Simulation summary

a monoclinic indium gallium telluride In2GaTe3(100) slab (C2/m) (12.8 Å film) was studied in LDA, where its density of states N(E) averaged over approximately E_F ± 0.2 eV equals 0.384 states/eV per atom.
Mo substituting for Ta (Mo_Ta) in M'-YTaO4 (P2/c) (1 in 4) was studied in GGA-PBEsol, where its substitution energy E_sub equals 3.77 eV.
Within GGA-PBEsol, the (001) surface of ZnSb2 (P21/c) (4.3 Å film) is found to have a γ_surf of 0.46 J/m^2.
Within MGGAC, an ultrathin sheet of tetragonal copper vanadium sulfide Cu2VS4 (P-42m) (1 layer) is found to have a density of states N(E) averaged over approximately E_F ± 0.2 eV of 0.984 states/eV per atom.
Within PET-OMAD-S (machine-learned potential), BaMgAgGa (R3m) is found to have an atomic volume of 27.6 Å3/atom.
hexagonal magnesium iridium germanide MgIrGe (P-62m) was studied in GGA-PBEsol (remark: without LO-TO splitting), where its highest-frequency Γ mode without LO–TO splitting equals 308 1/cm.
Within GGA-PBEsol, a tetragonal intermetallic TiTa2Mo3(110) slab (P4/mmm) (4.5 Å film) is found to have a density of states N(E) averaged over approximately E_F ± 0.2 eV of 1.454 states/eV per atom.
Te substituting for Ga (Te_Ga) in hexagonal InGaO3 (P63/mmc) (7.14% Te) was studied in optPBE-vdW, where its theoretical largest energy gap near the Fermi level equals 1.161 eV and its theoretical gap between the highest occupied and lowest unoccupied levels equals 0.000 eV. When undoped InGaO3 (β-Ga2O3 type, C2/m) is measured, the band gap is 3.3 eV (approximate).
Within vdW-DF2, a neutral Hf monovacancy (V_Hf) in cubic hafnium ruthenium silicide Hf4Ru7Si6 (Im-3m) (34-atom cell, from the pure elements) is found to have a defect formation enthalpy ΔH_f of 3.20 eV.
Within r2SCAN+SOC, a neutral W monovacancy (V_W) in trigonal Ta4WC2N3 (P3m1) (40-atom cell) is found to have a density of states N(E) averaged over approximately E_F ± 0.4 eV of 0.371 states/eV per atom.
Within LDA, the (11-20) surface of Cs4KH5 (R-3m) (8.6 Å film) (remark: doubtful: the pseudopotential, basis or grid may have caused an error) is found to have a conduction band minimum below the vacuum level of 0.48 eV.
Within mBJ, monoclinic Mg2Cd3SSe4 (Cm) is found to have a median photon energy of the optical transitions of 6.697 eV.